DFT (r2SCAN) gives the (010) surface of MgZn3O4 [Cm] (6.5 Å film) (remark: doubtful: it includes the strain energy of another functional's geometry) a surface energy σ of 1.26 J/m2.